When substitutional Sn next to substitutional S in Si-I (overall spin moment 1 μB when the defect charge is +1, 0 μB when it is 0) is calculated with hybrid DFT (HSE06) (remark: such barriers missed their lab check, and real ones can be far lower), the Marcus-theory energy barrier to electron capture, initial charge +1 is 0.38 eV. We ran HISS on Ga on N's site in wurtzite GaN (space group P63mc) (net spin 2 μB at charge 0 and 1 μB at charge -1) (remark: the carrier changes its orbital on the way; such barriers missed their lab check, and real ones can be far lower) and found that its Marcus-theory energy barrier to electron capture, initial charge 0 is 0.08 eV. We ran hybrid DFT (HSE06) on N on O's site next to interstitial H in monoclinic HfO2 (space group P21/c) (on the O site with 4 Hf neighbours at a mean 2.20 Å, net spin 1 μB at charge -1 and 0 μB at charge -2, in a metastable form at charge -1) (remark: one charge is never the lowest (negative U); the pair isn't bound at some charges; the host also self-traps holes; such barriers missed their lab check, and real ones can be far lower) and found that its Marcus activation energy for hole capture by the defect in charge state -2 is 0.13 eV. When a Sb-for-N substitution in β-N₄Si₃ (N site surrounded by 3 Si atoms averaging 1.74 Å away, m_tot(q = +1) = 1 μB, m_tot(q = 0) = 0 μB) is calculated with hybrid DFT (HSE06) (remark: it has rearranged away from the named sites; one charge is never the lowest (negative U); such barriers missed their lab check, and real ones can be far lower), the Marcus-theory energy barrier to electron capture, initial charge +1 is 1.59 eV, the classical barrier to hole trapping by the defect in charge state 0, from configuration-coordinate curves is 0.18 eV and the Marcus activation energy for hole capture by the defect in charge state 0 is 0.08 eV.